Simulation summary

| Formula | Symmetry | Method | Result |
|---|---|---|---|
| ZnCN2 | I-42d, No. 122 | the study of doping limits (r2SCAN, against HSE06's band edges) | E_CBM − E_pin for n-type doping 0.80 eV; E_F − E_V at the p-type doping limit 1.35 eV |
| Zn2SiO4-III | Pnma, No. 62 | the study of doping limits (r2SCAN, against HSE06's band edges) | E_CBM − E_pin for n-type doping -0.52 eV; E_F − E_V at the p-type doping limit 1.55 eV |
| Tm2TiO5 | Cmcm | the study of doping limits (r2SCAN, against HSE06's band edges) | E_CBM − E_pin for n-type doping 0.65 eV; E_F − E_V at the p-type doping limit 1.80 eV |
| Sn(PO4)F | Pnma, No. 62 | the study of doping limits (r2SCAN, against HSE06's band edges) | E_CBM − E_pin for n-type doping 0.42 eV; E_F − E_V at the p-type doping limit 1.43 eV |
| Ba2P2S5 | Pca2_1, No. 29 | the study of doping limits (r2SCAN+rVV10, against HSE06's band edges) | E_CBM − E_pin for n-type doping 1.18 eV; E_F − E_V at the p-type doping limit 0.94 eV; lower of the two doping limits, each measured into the gap from its band edge 0.94 eV |
| BaB4Se7 | Pmn21 | the study of doping limits (r2SCAN, against HSE06's band edges) | E_CBM − E_pin for n-type doping 1.44 eV; E_F − E_V at the p-type doping limit -0.21 eV; higher of the two doping limits, each measured into the gap from its band edge 1.44 eV |
| Ca5Sn2As6 | Pbam, No. 55 | the study of doping limits (r2SCAN, against HSE06's band edges) | E_CBM − E_pin for n-type doping -0.33 eV; E_F − E_V at the p-type doping limit -0.31 eV |
| CaMg2N2 | P-3m1, No. 164 | the study of doping limits (r2SCAN, against HSE06's band edges) | E_CBM − E_pin for n-type doping 0.34 eV; E_F − E_V at the p-type doping limit 0.20 eV |